Simulation summary

crystal & space group & functional & B$_{0}$ [GPa] \\
\hline
Ag$_{2}$LaBaSb$_{2}$ & P$\bar{3}$m1 & PET-MAD-S 1.6 (machine-learned potential) & 48 \\